Formula; Symmetry; Theory; Result
tetragonal intermetallic VCrNi14; P4/mmm; r²SCAN; DOS at E_F 1.27 per eV per atom
monoclinic Sb4O6I; C2/m; r2SCAN+rVV10; "average Bader charge of Sb 2.00 e; average Bader charge of O -1.27 e; average Bader charge of I -0.38 e"
rhombohedral K2PuPd3H12 (potassium plutonium palladium hydride); R-3m; r²SCAN; "bulk resistivity times mean free path along the axis where the product is largest 539 ×10⁻¹⁶ Ω m²; transport spin polarization -31 %"
Y2PdPt; Pmc21; r²SCAN; "real part of the dielectric constant at a wavelength of 633 nm -1.0; imaginary permittivity ε″ at 633 nm 14"
rhombohedral SrCd2UO6 (strontium cadmium uranium oxide); R3; r2SCAN shifted to the HSE06 gap; "n(E ⊥ c) at 589 nm 2.07; index of refraction for c-polarized light (589 nm) 2.03"
monoclinic C12H8Ag2N8O6; C2/c; r2SCAN+rVV10; electron effective mass 3.80 m_e
SrC2-II; C2/c; r²SCAN; "effective mass of holes at 7° to the ab-plane normal 2.7 m_e; b-axis hole mass m_h,b 3.8 m_e; hole band mass in a direction inclined at 7° to [100] 11 m_e"
V7Rh6; R-3m; r²SCAN; "closest V–V contact distance 2.12 Å; shortest V–Rh bond length 2.45 Å"